Computed values

PET-OMAD-S (machine-learned potential) gives bismuth oxide (Bi2O3) (P-3m1, no. 164) (at 1.5 GPa) a lowest zone-center optical phonon frequency (negative if imaginary) of 64.34 cm⁻¹. SevenNet-0 (machine-learned potential) predicts that PbSrHf2O6 (P4mm, no. 99) has a lowest zone-center optical phonon frequency (negative if imaginary) of -69.88 cm⁻¹.